Computed values

compound, symmetry, theory, mean atomic volume [Å^3/atom]
NbScSi, "Fmmm, orthorhombic", DFT-r2SCAN, 17.6